DFT results

Within PBE, I substituting for Te in ZnHgSeTe [Pmm2] (12.5% I) is found to have a lattice constant a of 4.322 Å, a lattice constant b of 4.438 Å, a lattice constant c of 6.321 Å, a mean distance from the doped site to its 4 nearest neighbours of 3.032 Å and a change in volume per atom of 1.736 %.
Within r2SCAN, Fe substituting for Sn in BaAg2SnS4 [I222] (1 in 4) is found to have a lattice constant a of 6.798 Å, a lattice constant b of 7.158 Å, a lattice constant c of 8.099 Å, a mean distance from the doped site to its 4 nearest neighbours of 2.288 Å and a change in volume per atom of -2.933 %.
Within PBEsol, Pt2Ni6GeSi3 [Pm] is found to have a lattice constant a of 5.319 Å, a lattice constant b of 3.739 Å and a lattice constant c of 7.180 Å.
Within PBEsol, rhombohedral Pb5SeTe4 [R-3m, No. 166] is found to have a lattice constant a of 4.508 Å, a lattice constant c of 55.17 Å, a density of 8.340 g/cm³, a mean distance to the nearest neighbour of 3.172 Å and a shortest distance between two atoms of 3.080 Å.